DFT results

the reaction Si(CH3)3(N(CH3)2)* → Si(CH3)2(N(CH3)2)* + CH3* on W(110)
functional: harmonic transition-state theory on r2SCAN+rVV10//rev-vdW-DF2
remark: the same calculation in rev-vdW-DF2 missed its lab check on barriers
log10 of the forward rate constant in s⁻¹ at 200 °C: 6.6
log10 of the forward rate constant in s⁻¹ at 300 °C: 7.4
log10 of the forward rate constant in s⁻¹ at 400 °C: 8.0
common logarithm of the rate constant of the back reaction in s⁻¹ per site, at 300 °C and unit coverages: -7.4
log10 of the reactive sticking coefficient at 300 °C: -0.1

c-C5(ads) → CCCCC(ads) on Rh(111), ring-C5: a ring of bare carbon atoms
functional: harmonic transition-state theory on RPBE//rev-vdW-DF2
log10 of the forward rate constant in s⁻¹ at 200 °C: 10.3
log10 of the forward rate constant in s⁻¹ at 300 °C: 10.8
log10 of the forward rate constant in s⁻¹ at 400 °C: 11.2
log₁₀ of the backward rate constant k_b (s⁻¹) at 300 °C: -5.0

reaction C2H2* → 2 CH* on Ni-terminated δ-Ni2Si(100) (axes b < a < c)
functional: harmonic transition-state theory on RPBE//rev-vdW-DF2
remark: the saddle has no imaginary mode on a rigid slab; the surface itself rearranges; the barrier may be too low, as DFT didn't follow the whole path
log10 of the forward rate constant in s⁻¹ at 200 °C: -4.3
log10 of the forward rate constant in s⁻¹ at 300 °C: -1.3
log10 of the forward rate constant in s⁻¹ at 400 °C: 0.9
common logarithm of the rate constant of the back reaction in s⁻¹ per site, at 300 °C and unit coverages: 6.1
log10 of the reactive sticking coefficient at 300 °C: -6.4

CF3CO(ads) → CF2CO(ads) + F(ads) on the Ru(0001) surface
functional: harmonic transition-state theory on RPBE//rev-vdW-DF2
log10 of the forward rate constant in s⁻¹ at 200 °C: 3.8
log10 of the forward rate constant in s⁻¹ at 300 °C: 5.4
log10 of the forward rate constant in s⁻¹ at 400 °C: 6.5
common logarithm of the rate constant of the back reaction in s⁻¹ per site, at 300 °C and unit coverages: 2.8

CH3C(N)NH2* dissociation to CH3C(N)NH* + H* on the CoAl(110) surface exposing both Al and Co
functional: harmonic transition-state theory on optB88-vdW//rev-vdW-DF2
remark: the same calculation in rev-vdW-DF2 missed its lab check on barriers
log10 of the forward rate constant in s⁻¹ at 200 °C: 4.5
log10 of the forward rate constant in s⁻¹ at 300 °C: 6.0
log10 of the forward rate constant in s⁻¹ at 400 °C: 7.1
common logarithm of the rate constant of the back reaction in s⁻¹ per site, at 300 °C and unit coverages: 1.8

elementary step BH3* → BH2* + H* on F-covered Mo(110) with 7.1 preadsorbed F atoms per nm², cell cross-section 1.12 nm^2
functional: harmonic transition-state theory on r2SCAN+rVV10//rev-vdW-DF2
remark: the same calculation in rev-vdW-DF2 missed its lab check on clean surfaces' barriers; the layer rearranges into a higher form than its reference, and a lower one may exist
log10 of the forward rate constant in s⁻¹ at 200 °C: 13.0
log10 of the forward rate constant in s⁻¹ at 300 °C: 13.1
log10 of the forward rate constant in s⁻¹ at 400 °C: 13.1
common logarithm of the rate constant of the back reaction in s⁻¹ per site, at 300 °C and unit coverages: 9.1

CH3NH(ads) → CH3N(ads) + H(ads) on the Ir(111) surface
functional: harmonic transition-state theory on RPBE//rev-vdW-DF2
log10 of the forward rate constant in s⁻¹ at 200 °C: 4.5
log10 of the forward rate constant in s⁻¹ at 300 °C: 6.0
log10 of the forward rate constant in s⁻¹ at 400 °C: 7.1
common logarithm of the rate constant of the back reaction in s⁻¹ per site, at 300 °C and unit coverages: 1.1

splitting of chemisorbed CH3CH(CH3)NH into adsorbed CH3CH(CH3)N and a hydrogen adatom on Si-terminated CoSi2(111)
functional: harmonic transition-state theory on rev-vdW-DF2
remark: this method missed its lab check on barriers
log10 of the forward rate constant in s⁻¹ at 200 °C: -0.6
log10 of the forward rate constant in s⁻¹ at 300 °C: 1.9
log10 of the forward rate constant in s⁻¹ at 400 °C: 3.6
common logarithm of the rate constant of the back reaction in s⁻¹ per site, at 300 °C and unit coverages: 6.8

reaction CHC* → CH* + C* on Si-terminated C54-TiSi2(111)
functional: harmonic transition-state theory on rev-vdW-DF2
remark: this method missed its lab check on barriers; the surface itself rearranges
log10 of the forward rate constant in s⁻¹ at 200 °C: 4.4
log10 of the forward rate constant in s⁻¹ at 300 °C: 6.0
log10 of the forward rate constant in s⁻¹ at 400 °C: 7.1
common logarithm of the rate constant of the back reaction in s⁻¹ per site, at 300 °C and unit coverages: 3.3

the reaction Al(N(CH3)2)Cl2* → Al(N(CH3)2)Cl* + Cl* on Al-terminated Al3Ti(110)
functional: harmonic transition-state theory on rev-vdW-DF2
remark: this method missed its lab check on barriers
log10 of the forward rate constant in s⁻¹ at 200 °C: 10.2
log10 of the forward rate constant in s⁻¹ at 300 °C: 10.6
log10 of the forward rate constant in s⁻¹ at 400 °C: 11.0
common logarithm of the rate constant of the back reaction in s⁻¹ per site, at 300 °C and unit coverages: 12.0
log10 of the reactive sticking coefficient at 300 °C: 0.0

reaction AlCl* + H* → Al* + HCl* on Al-terminated θ-CuAl2(001)
functional: harmonic transition-state theory on RPBE//rev-vdW-DF2
remark: only an estimate, as no saddle converged
log10 of the forward rate constant in s⁻¹ at 200 °C, per site at unit coverages: 2.3
log10 of the forward rate constant in s⁻¹ at 300 °C, per site at unit coverages: 4.4
log10 of the forward rate constant in s⁻¹ at 400 °C, per site at unit coverages: 5.8
common logarithm of the rate constant of the back reaction in s⁻¹ per site, at 300 °C and unit coverages: 12.5

NiSi(010) surface step SiCl4(ad) → SiCl3(ad) + Cl(ad) (Ni/Si-terminated, cell edges b < a < c)
functional: harmonic transition-state theory on r2SCAN+rVV10//rev-vdW-DF2
remark: the same calculation in rev-vdW-DF2 missed its lab check on barriers
log10 of the forward rate constant in s⁻¹ at 200 °C: 6.9
log10 of the forward rate constant in s⁻¹ at 300 °C: 7.9
log10 of the forward rate constant in s⁻¹ at 400 °C: 8.5
common logarithm of the rate constant of the back reaction in s⁻¹ per site, at 300 °C and unit coverages: -4.9
log10 of the reactive sticking coefficient at 300 °C: -4.2

reaction AlH2(acac)* → AlH(acac)* + H* on Al/Rh-terminated RhAl(110), acac: acetylacetonate
functional: harmonic transition-state theory on rev-vdW-DF2
remark: this method missed its lab check on barriers
log10 of the forward rate constant in s⁻¹ at 200 °C: 13.0
log10 of the forward rate constant in s⁻¹ at 300 °C: 13.1
log10 of the forward rate constant in s⁻¹ at 400 °C: 13.1
common logarithm of the rate constant of the back reaction in s⁻¹ per site, at 300 °C and unit coverages: 12.6
log10 of the reactive sticking coefficient at 300 °C: 0.0

reaction hfac* + O* → CF3C(O)CC(CF3)O* + OH* on Cu(111), hfac: hexafluoroacetylacetonate
functional: harmonic transition-state theory on optB88-vdW//rev-vdW-DF2
remark: the same calculation in rev-vdW-DF2 missed its lab check on barriers
log10 of the forward rate constant in s⁻¹ at 200 °C, per site at unit coverages: 5.6
log10 of the forward rate constant in s⁻¹ at 300 °C, per site at unit coverages: 6.7
log10 of the forward rate constant in s⁻¹ at 400 °C, per site at unit coverages: 7.6
common logarithm of the rate constant of the back reaction in s⁻¹ per site, at 300 °C and unit coverages: 5.9

surface step Ni(CH2CHCH2)2* + O* → Ni(CH2CHCH2)(CH2CHCH)* + OH* on the (111) face of nickel
functional: harmonic transition-state theory on RPBE//rev-vdW-DF2
log10 of the forward rate constant in s⁻¹ at 200 °C, per site at unit coverages: 2.9
log10 of the forward rate constant in s⁻¹ at 300 °C, per site at unit coverages: 4.8
log10 of the forward rate constant in s⁻¹ at 400 °C, per site at unit coverages: 6.1
common logarithm of the rate constant of the back reaction in s⁻¹ per site, at 300 °C and unit coverages: 0.4

the reaction CH3CHNCH3* → CH3CNCH3* + H* on Al/Ir-terminated IrAl(110)
functional: harmonic transition-state theory on r2SCAN+rVV10//rev-vdW-DF2
remark: the same calculation in rev-vdW-DF2 missed its lab check on barriers
log10 of the forward rate constant in s⁻¹ at 200 °C: 10.1
log10 of the forward rate constant in s⁻¹ at 300 °C: 10.7
log10 of the forward rate constant in s⁻¹ at 400 °C: 11.2
common logarithm of the rate constant of the back reaction in s⁻¹ per site, at 300 °C and unit coverages: 1.8
log10 of the reactive sticking coefficient at 300 °C: 0.0